Calculated properties

Crystal	Space group	Method	ρ [g/cm³]	Cohesive energy per atom [eV atom⁻¹]
AsS$_2$	Pm	r2SCAN+rVV10	3.19	3.03